DFT results

According to PET-OMAD-S (machine-learned potential), Ge3C (11-20) [No. 156] (d_slab = 5.4 Å) has a surface formation energy of 0.70 J/m^2.